First-principles data

Q: What does r²SCAN give for Pd7GeSb2 [I4/mmm]?
A: The shear modulus μ is 48.1 GPa, the Young's modulus E is 130 GPa, the Poisson's ratio is 0.35, the crystal density is 10.1 g/cm^3, the K is 146 GPa and the Ranganathan–Ostoja-Starzewski anisotropy index is 1.1.

Task: estimate the r²SCAN+rVV10 shifted to the HSE06 gap result for C$_7$H$_5$Cl$_2$FN$_2$O$_3$ [P$\bar{1}$, no. 2].
Answer: n$_∞$ 1.76, high-frequency relative permittivity 3.09, RI at 589 nm 1.79, zero-frequency electronic birefringence Δn(0) 0.339, birefringence (λ = 589 nm) 0.379 and Abbe number V$_d$ 28

Task: estimate the r²SCAN result for BaPt$_2$In$_5$ [Immm, no. 71].
Answer: DOS at E$_F$ with SOC 0.29 per eV per atom

Task: estimate the r²SCAN+U+rVV10 result for MnInPuCl$_6$ [P$\bar{3}$1c, no. 163].
Answer: volume 29.9 Å3/atom

Task: estimate the r²SCAN shifted to the HSE06 gap + spin-orbit coupling result for BiSbO$_3$ [C2/c, no. 15].
Answer: theoretical blueshift of the absorption onset from the bandgap 0.14 eV, lowest photon energy with direct absorption coefficient α$_{dir}$ ≥ 10 μm⁻¹ 3.12 eV, α$_{dir}$(589 nm) 0.00 per μm and ideal solar cell efficiency η (thickness L = 0.5 μm, direct absorption) 8.2 %

Task: estimate the r²SCAN+rVV10 shifted to the HSE06 gap result for cesium lanthanum uranium selenide (Cs4La3USe8) [R-3m, #166].
Answer: ordinary refractive index at 589 nm 2.32 and refractive index n in the crystallographic c direction at λ = 589 nm 2.24

Task: estimate the r²SCAN result for Y$_2$Au$_3$ZnAl$_4$ [P$\bar{4}$m2, no. 115].
Answer: colour parameter L* 73, a* coordinate in CIELAB color space 2, b* -3 and CIELAB chroma 3

Task: estimate the r²SCAN+U+rVV10 result for InSnVF$_6$ [P1, no. 1].
Answer: K$_0$ 26 GPa

Task: estimate the r²SCAN result for CaCrO$_4$ [Cmcm, no. 63].
Answer: mean Bader atomic volume of calcium 12.2 Å^3, mean Bader atomic volume of chromium 7.3 Å^3 and mean Bader atomic volume of oxygen 17.6 Å^3

Task: estimate the r²SCAN+rVV10 result for PtSnBi$_3$ [C2/m, no. 12].
Answer: ratio of absorption cross-section to particle volume for a small sphere suspended in water at wavelengths of 400 to 700 nm 11 μm²/μm³ and ratio of absorption cross-section to particle volume for a small sphere suspended in water at wavelengths of 700 to 1350 nm 3.2 μm²/μm³

Q: What does r²SCAN give for SrAu$_3$Sc$_4$O$_{12}$ [Im$\bar{3}$, no. 204]?
A: The free-carrier plasma energy without interband screening is 0.97 eV, the lowest-energy plasmon is 11.58 eV, the fraction of incident sunlight absorbed by an opaque specimen is 83 %, the luminous transmittance of a 10 nm thick film is 89 % and the absorptive part ε$_2$ of the interband dielectric function averaged from 800 to 2500 nm is 1.4.

Q: What does r²SCAN+U give for CaYV$_2$O$_6$ [Pc, no. 7]?
A: The conduction-band density-of-states effective mass is 8.6 m0, the effective density of states at the conduction band edge at 300 K is 6.3e+20 cm^-3, the splitting between the lowest CB and the next like-spin CB is 0.01 eV, the effective mass of a hole (m*$_h$) is 6.2 m0, the density-of-states mass m$_d$* for holes is 11 m0 and the VB effective density of states at 300 K is 9e+20 cm^-3.

Q: What does r²SCAN give for Ti3TaGa2N2 [P3m1]?
A: The ratio of absorption cross-section to particle volume for a small sphere suspended in water at wavelengths of 400 to 700 nm is 13 μm²/μm³ and the ratio of absorption cross-section to particle volume for a small sphere suspended in water at wavelengths of 700 to 1350 nm is 5.2 μm²/μm³.

Task: estimate the r²SCAN result for La$_3$Rh$_2$Zn$_2$Si$_4$ [Immm, no. 71].
Answer: resistivity–mean free path product along the worst axis 25.0 ×10⁻¹⁶ Ω m² and degree of spin polarization of the current 7 %

Task: estimate the r²SCAN result for Mg$_2$CdO$_3$ [Cc, no. 9].
Answer: r²SCAN bandgap excluding SOC 2.24 eV

Task: estimate the r²SCAN result for Ag$_3$PdF$_8$ [R$\bar{3}$m, no. 166].
Answer: theoretical width of the forbidden gap in the insulating spin sub-band 1.10 eV

Q: What does r²SCAN give for NiZn$_2$ [Pnma, no. 62]?
A: The Fermi-level DOS projected onto Ni 3d orbitals (per eV per Ni atom) is 0.41 and the Fermi-level DOS projected onto Zn 3d orbitals (per eV per Zn atom) is 0.006.

Task: estimate the r²SCAN + spin-orbit coupling result for NaCa$_2$InCl$_8$ [P2/m, no. 10].
Answer: r2SCAN-calculated gap including spin-orbit effects 3.92 eV

Q: What does r²SCAN+U+rVV10 give for CsVBr$_3$ [P6$_3$/mmc, no. 194]?
A: The VB1–VB2 splitting in the spin channel of the VBM is 0.00 eV.

Q: What does r²SCAN shifted to the HSE06 gap give for Cs$_2$NbF$_7$ [C2/c, no. 15]?
A: The 589 nm refractive index for polarization 19° off the c-axis is 1.54, the n$_b$(589 nm) is 1.56 and the principal refractive index at 589 nm (61° from a) is 1.57.

Task: estimate the r²SCAN+U shifted to the HSE06 gap result for thallium uranium fluoride (Tl2UF6) [Immm, #71].
Answer: n$_∞$ 1.70, high-frequency relative permittivity 2.88, RI at 589 nm 1.72, zero-frequency electronic birefringence Δn(0) 0.015, birefringence (λ = 589 nm) 0.015 and Abbe number V$_d$ 43

Task: estimate the r²SCAN result for Ca3La2Sb3O14 [C2/m].
Answer: C$_{11}$ 218 GPa, C$_{12}$ 91.0 GPa, C$_{13}$ 80.8 GPa, C$_{22}$ 269 GPa, C$_{23}$ 83.5 GPa and C$_{33}$ 277 GPa

Task: estimate the r²SCAN result for HfFe$_2$P$_2$ [P$\bar{3}$m1, no. 164].
Answer: EFG tensor eigenvalue V$_{zz}$ for P 1.43 ×10²¹ V/m² and P-site field-gradient asymmetry parameter 0.33

Task: estimate the r²SCAN result for CaAg$_{10}$Al$_2$ [Fmmm, no. 69].
Answer: Fermi-level DOS projected onto Ca 3d orbitals (per eV per Ca atom) 0.30, Fermi-level DOS projected onto Ag 4d orbitals (per eV per Ag atom) 0.041 and Fermi-level DOS projected onto Al 3p orbitals (per eV per Al atom) 0.41

Task: estimate the r²SCAN result for La$_3$RuPd [P$\bar{1}$, no. 2].
Answer: formation energy per atom -0.48 eV atom⁻¹

Q: What does r²SCAN give for Mg4Pd9Al24 [P-1]?
A: The volume is 16.7 Å3/atom.

Task: estimate the r²SCAN+rVV10 shifted to the HSE06 gap result for ordered TlSr$_{0.5}$Ca$_{0.5}$Br$_3$ [R3, no. 146].
Answer: lowest photon energy with direct absorption coefficient α$_{dir}$ ≥ 1 μm⁻¹ 5.06 eV, theoretical blueshift of the absorption onset from the bandgap 0.06 eV, lowest photon energy with direct absorption coefficient α$_{dir}$ ≥ 10 μm⁻¹ 5.12 eV, α$_{dir}$(589 nm) 0.00 per μm and ideal solar cell efficiency η (thickness L = 0.5 μm, direct absorption) 0.0 %

Q: What does r²SCAN+rVV10 give for NaTc$_{12}$Br$_{25}$ [P$\bar{1}$, no. 2]?
A: The C$_{24}$ is 1.3 GPa, the C$_{25}$ is 1.0 GPa, the C$_{26}$ is 0.6 GPa, the C$_{34}$ is 0.1 GPa, the C$_{35}$ is 1.7 GPa and the C$_{36}$ is -0.6 GPa.

Task: estimate the r²SCAN result for Ba$_2$InGaO$_5$ [Cmc2$_1$, no. 36].
Answer: formation energy per atom -2.38 eV atom⁻¹

Q: What does r²SCAN+U shifted to the HSE06 gap give for CoGeO$_3$ [R$\bar{3}$, no. 148]?
A: The lowest photon energy with direct absorption coefficient α$_{dir}$ ≥ 1 μm⁻¹ is 4.25 eV, the theoretical blueshift of the absorption onset from the bandgap is 0.32 eV, the lowest photon energy with direct absorption coefficient α$_{dir}$ ≥ 10 μm⁻¹ is 5.02 eV, the α$_{dir}$(589 nm) is 0.00 per μm and the ideal solar cell efficiency η (thickness L = 0.5 μm, direct absorption) is 0.0 %.

Task: estimate the r²SCAN result for HfRhPd$_2$ [P4/mmm, no. 123] (remark: metallic, and in good metals electrons carry most of the heat).
Answer: ratio of bulk modulus to shear modulus 2.17, speed of sound (longitudinal) 5.04 km s⁻¹, shear sound velocity 2.69 km s⁻¹, average sound velocity 3.01 km s⁻¹, T$_{Debye}$ 359 K and minimum lattice thermal conductivity κ$_{min}$ 0.93 W/mK

Task: estimate the r²SCAN result for Cu$_6$ZnAl$_5$ [Immm, no. 71].
Answer: free-carrier plasma frequency 6.48 eV, root mean square (RMS) electron velocity on the Fermi surface 9.84 ×10⁵ m/s, ρλ 12.7 ×10⁻¹⁶ Ω m², minimum unscreened plasma frequency 6.17 eV, largest principal plasma frequency 6.96 eV and ρ$_{0λ}$ along the best axis 11.4 ×10⁻¹⁶ Ω m²